Q: What does HISS give for the (110) RuPtNiAl3 surface (P4mm, tetragonal) (d_slab = 6.4 Å) (remark: doubtful)?
A: The density of states N(E) averaged over approximately EF ± 0.2 eV is 0.208 states/eV per atom.